## (100)-oriented intermetallic TiRuAgAl surface (space group #119), 3.7 Å film
AM05 results
remark: doubtful
density of states within about 0.2 eV of the Fermi level: 0.502 states/eV per atom